Simulation summary

r2SCAN+SOC predicts that Zr_La (site 1 of 2) in RuLa3 (Pnma, No. 62) (8.33% Zr substitution) has an average DOS within approximately ±0.4 eV of the Fermi level of 1.107 states/eV per atom.

HSE03+SOC gives a neutral Al vacancy (site 4 of 4) in LaSc3Al8 (Cm) (36-atom cell) an average DOS within approximately ±0.4 eV of the Fermi level of 0.527 states/eV per atom.

r²SCAN gives Re_Mn in Mn4YLaSi4 (P4/mmm, No. 123) (1 out of 12) an average DOS within approximately ±0.4 eV of the Fermi level of 0.567 states/eV per atom, a spin polarisation near the Fermi level of -20.98 %, a net spin magnetisation per cell of 25.97 Bohr magnetons and a largest local magnetic moment (spin contribution) of 3.034 Bohr magnetons.

vdW-DF-cx predicts that CuIrLa2Mg4 (Amm2, No. 38) has an average DOS within approximately ±0.4 eV of the Fermi level of 0.611 states/eV per atom.